| Crystal | Space group | System | Method | Remark | Result |
|---|---|---|---|---|---|
| isolated slab with 8 metal-atom layers built from bulk ferroelectric Pca21 HfO2 in the (001) orientation | - | polar axis: c, cell area: 26 Å², H2O uptake: 2 per face per cell, face labels: as-cut polarization | HSE06 on r2SCAN+rVV10 geometries | not checked against measurements; the lowest empty level may be a vacuum state; the film left that phase as it relaxed, and what it became depends on the search; sensitive to the arrangement of H; the k-mesh can miss a band edge | electron affinity (polarization's positive face) 0.64 eV; electron affinity (polarization's negative face) 1.10 eV; theoretical band gap (counting any surface states) 4.94 eV |
| isolated slab with 3 metal-atom layers built from bulk ferroelectric Pca21 ZrO2 in the (111) orientation | - | 1 O²⁻ relocated to the positive face from the negative face for every 92 Å², 1 by 2 surface cell, polar direction parallel to c | r2SCAN+rVV10 | not checked against measurements | change from the bulk in the spacing between cation layers 1 and 2 (counted from the polarization's positive face) 1.8 %; change from the bulk in the spacing between cation layers 2 and 3 (counted from the polarization's positive face) -0.5 % |
| breaking of the Si–O bond in the SiO2 model compound SiF3-OSiH3 by HF combined with ethanoic acid under aqueous conditions | - | reactants plus 3 explicit H2O, preformed etchant complex conc. 1 M, associative mechanism | ωB97M-V/C-PCM//B3LYP-D4 | this method missed its lab check | Gibbs energy barrier at 25 °C (largest rise from the reactants or any minimum reached first) 38.7 kJ/mol; log10 of the Eyring rate per bond in s⁻¹ (25 °C, 1 mol/L of preassociated etchant) 6.0 |
| hydrogen interstitial (H_i) in amorphous In-Ga oxide with In:Ga = 1:2 | - | independent structural model 7 with 180 atoms | HISS + transition-state theory with r2SCAN prefactors | a learned potential made the glass; the activation energy is too high, to judge by measurements | activation energy of the defect's diffusivity (charge +1, 100 to 400 °C) 1.38 eV; log10 of the diffusivity's Arrhenius prefactor in cm²/s (charge +1, 100 to 400 °C) -1.8 |
| Si vacancy with added 2 H near the interface of Si3N4 on Si(001) | - | in the silicon, 3.8 Å away from interface 1 | r²SCAN | one site in one model; the same calculation in HSE06 missed its lab check | transition level above valence band of Si (+1/0) 0.17 eV; transition level above valence band of Si (0/-1) 0.57 eV |
| single Pb adatom on a free-standing h-BN monolayer containing a single B vacancy | - | - | r2SCAN+rVV10 | not checked against measurements; leaving the opening costs more | barrier to pass through the sheet from where it lands 4.70 eV |
| beta-Si3N4 | P63/m | C on Si's site next to P on Si's site, charge +1, Cs symmetry, local vibrational mode: the highest of 5, mainly a stretch of N-C | r²SCAN | - | angle of the motion from the c axis (for the defect's C) 90 degrees |
| β-Ga2O3 | C2/m, monoclinic | Cu_Ga, charge 0, spin 1, on the Ga site with 6 O at a mean 2.00 Å, about Cs symmetry, nucleus: Ga with 6 O at 1.94 to 2.08 Å, 3.07 Å from the atom with the most spin, mean of 2 alike | HSE | - | quadrupole coupling eQVzz/h of ⁶⁹Ga 10.9 MHz; field-gradient asymmetry η 0.14; net spin on the atom (in its Voronoi cell) -0.002 electrons; net s spin on the atom (in its PAW sphere) -0.002 electrons; net p spin on the atom (in its PAW sphere) -0.001 electrons |
| amorphous InGaZnO4 cooled from the melt at 270 K/ps | - | In atom (bonded to 5 O; 3.14 Å from the defect) at an O vacancy (charge +2; the missing O was bonded to 1 In, 1 Ga and 1 Zn; nearest metals In at 2.6 Å, Zn at 2.7 Å, Zn at 2.8 Å, Ga at 2.9 Å and In at 3.1 Å) | r²SCAN | not checked against measurements; a learned potential made the glass; includes a lasting rearrangement of the glass; without the cell's charged background, about 0.2 eV higher per unit of positive charge; with the core hole its sign may differ | initial-state In 1s binding-energy shift (relative to its element's mean in the defect-free film) 0.10 eV; initial-state In 1s binding-energy shift (relative to the same atom without the defect) 0.13 eV |
| wurtzite Al0.83Sc0.17N with Lu on 4.17% of the cation sites | - | stress-free, one quasi-random Al38Sc8Lu2N48 cell, uniform polarization reversal through the layered hexagonal structure | r2SCAN+rVV10 | - | volume per cation site (at the transition state) 21.21 Å³; c/a ratio (at the transition state) 1.284; theoretical band gap (at the transition state) 2.52 eV |
| bare a-Al2O3 | - | aniline adsorbed, lateral cell area: 1.11 nm² | r2SCAN+rVV10 | one patch of a glass that a learned potential made | molecular adsorption energy (negative if bound) -1.79 eV |
| a-Si:H with C_H = 10 at.% (simulation cell: H12Si108) | - | one NO molecule, most stable location in one simulation box, center-to-nearest-atom distance in undisturbed glass: 2.51 Å, shortest contact: N···H 2.36 Å | PBE0-D3(BJ) on r2SCAN+rVV10 geometries | not checked against measurements; a learned potential made the glass; the search can miss sites where the gas takes an electron or reacts; for the intact gas, which may also react with the glass | solution energy (from the free gas, negative if bound) -0.22 eV |
| amorphous In2O3 | - | O atom (bonded to 4 In at 2.15 to 2.24 Å) (the higher in coupling of 2 such), defect-free, quenched sample 3 | LAK on r2SCAN geometries | such values missed their lab check; a learned potential made the glass | quadrupole coupling C_Q of ¹⁷O -2.09 MHz |
| c-BN | - | Cr_B, ground-state structure at each charge state q | HSE | not checked against measurements | transition level above valence band (+1/0) 2.80 eV; pressure coefficient of the transition level's height above the valence band (+1/0) 7 meV/GPa; pressure coefficient of the transition level's depth below the conduction band (+1/0) -3 meV/GPa |
| O vacancy in the vicinity of the a-InGaZn4O7/a-Al2O3 interface | - | mixed Al/In coordination (2 Al, 1 In), 1.3 Å inside a-Al2O3 from interface 2 | HSE | one site in one model; one charge is only metastable; includes a wider rearrangement of the stack; a lower structure may be missing; this method missed its lab check | transition level above valence band of amorphous InGaZn4O7 (+2/0) 3.39 eV; transition level below conduction band of amorphous InGaZn4O7 (+2/0) -0.92 eV; transition level above valence band of amorphous Al2O3 (+2/0) 3.42 eV; transition level below conduction band of amorphous Al2O3 (+2/0) 2.02 eV |
| Ca-Si codoped zincblende AlN with 25% and 25% of the cations replaced, respectively | - | zero stress, one Al24Ca12Si12N48 special quasirandom structure (SQS) | HSE06 on r2SCAN+rVV10 geometries | not checked against measurements | highest filled level relative to the wurtzite phase's (aligned at the anions) 0.28 eV; lowest empty level relative to the wurtzite phase's (aligned at the anions) -0.18 eV |